Task: estimate the Stillinger-Weber (force field) result for Hg2SSe (P3m1) (+1.5% uniaxial strain along [0001]).
Answer: energy relative to the unstrained cell 1.267 meV/atom and uniaxial stress, positive in tension 1.020 GPa

Task: estimate the GLLB-SC result for monoclinic ordered Hf0.25Ti0.75O2 (Cm).
Answer: theoretical band gap 4.0 eV

Task: estimate the PET-OMAD-S (machine-learned potential) result for InAl2As2Sb (P3m1).
Answer: elastic constant C44 24.16 GPa, Poisson's ratio (Hill average) 0.298, Vickers hardness (empirical estimate) 3.839 GPa, longitudinal speed of sound in a polycrystal 4.371 km/s, transverse speed of sound in a polycrystal 2.346 km/s and elastic Debye temperature 262.0 K

Task: estimate the GGA-PBEsol result for monoclinic CoTi2P2Cl2 (Cm).
Answer: mean distance from the Co site to its 5 nearest neighbours 2.217 Å

Q: What does PET-OMat-S (machine-learned potential) give for trigonal NiPt (P3m1) (under biaxial strain of -1.6% in the (11-20) plane)?
A: The energy relative to the unstrained cell is 7.627 meV/atom and the mean in-plane stress, positive in tension is -5.614 GPa.

Q: What does GGA-PBEsol give for orthorhombic ordered Sn0.5Ge0.25Si0.25 (Pmm2) (under biaxial strain of +1.5% in the (001) plane)?
A: The volume is 28 Å³/atom.

Q: What does vdW-DF-C09 give for rhombohedral GeBiSbSe4 (R3m)?
A: The energy of formation is -0.1 eV/atom.

Q: What does GGA-PBE give for monoclinic AlBNP (Pm)?
A: The lattice constant a is 5.286 Å, the lattice constant b is 3.164 Å, the lattice constant c is 5.665 Å, the density is 2.902 g/cm³, the mean distance to the nearest neighbour is 1.772 Å and the β of the conventional cell is 91.13 °.

Task: estimate the GGA-PBE result for CdGeNP (P3m1) (at 2 GPa).
Answer: lattice constant a 3.683 Å, lattice constant c 6.235 Å, density 5.214 g/cm³, mean distance to the nearest neighbour 2.063 Å and mean distance from the P site to its 4 nearest neighbours 2.437 Å

Task: estimate the PBE+D3(BJ) result for a two-dimensional crystal of Sn4Se3S3Te2.
Answer: density of states within about 0.2 eV of the Fermi level 0.227 states/eV per atom

Q: What does GGA-PBE give for PdFePtNi9 (P4mm)?
A: The density of states within about 0.4 eV of the Fermi level is 1.262 states/eV per atom, the spin polarisation near the Fermi level is -58.71 % and the largest spin moment on one atom is 2.882 μB.

Q: What does GGA-PBE give for tetragonal Hf3Nb2C5 (I4/mmm)?
A: The density is 10.82 g/cm³, the mean distance to the nearest neighbour is 2.265 Å, the lattice constant a is 3.241 Å, the lattice constant c is 22.82 Å and the mean distance from the Hf site to its 6 nearest neighbours is 2.293 Å.

Q: What does GGA-PBEsol give for monoclinic ScCu3In2O6 (C2/m) ([010] axis strained uniaxially by +1.5%)?
A: The mean electron mass is 0.55 m_e.

Q: What does PET-MAD-S 1.6 (machine-learned potential) give for tetragonal KBaI3 (P4/mbm)?
A: The lowest optical phonon at the zone centre (negative if imaginary) is -43.73 cm⁻¹.

Task: estimate the rev-vdW-DF2 result for orthorhombic tin monotelluride (Pnma).
Answer: density 6.371 g/cm³, mean distance to the nearest neighbour 2.976 Å, lattice constant a 12.29 Å, lattice constant b 4.489 Å, lattice constant c 4.655 Å and mean distance from the Te site to its 3 nearest neighbours 3.019 Å
Measurements on SnTe (Fm-3m) find a density of 6.15 g/cm³ (solid at the melting point).

Q: What does HSE06@PBE give for monoclinic HfGeSi2O8 (C2/m)?
A: The theoretical band gap is 5.2 eV.